When the (100) surface of Ba1 Pd4 Sn12 in Im3̄, #204 is calculated with r2SCAN meta-GGA, the surface energy is 0.74 J/m2.

When the (110) surface of Ba4 Be3 Si20 in Pm3̄n, #223 is calculated with r2SCAN meta-GGA, the surface energy is 0.97 J/m2.